DFT results

With transition-state theory on RPBE with r2SCAN+rVV10's prefactor, we obtain for an isolated Ru adatom at the A-type step (square microfacet) of Cu(111) (remark: the same calculation in r2SCAN+rVV10 missed its lab check on barriers; the adatom is metastable, as it's lower once it enters or rearranges the surface; the prefactor is assumed, and may be tenfold off; only a scale, as the barrier is under 3 kT) an interlayer mass-transport rate per path, exchange mechanism, downward, at 100 °C of 1.3e+11 s⁻¹, an interlayer mass-transport rate per path, exchange mechanism, downward, at 250 °C of 2.6e+11 s⁻¹ and an interlayer mass-transport rate per path, exchange mechanism, downward, at 400 °C of 3.8e+11 s⁻¹.